Calculated properties

[r²SCAN] tetragonal Ti3Pt2Ga (space group P4/mmm): average DOS within approximately ±0.2 eV of the Fermi level = 0.958 states/eV per atom, ħω_p (directional average) = 4.689 eV, in-plane Drude plasma frequency = 4.556 eV, c-axis Drude plasma frequency = 4.944 eV, direction-averaged ρλ = 8.785 10⁻¹⁶ Ω m², ρλ figure of merit for basal-plane transport = 8.315 10⁻¹⁶ Ω m²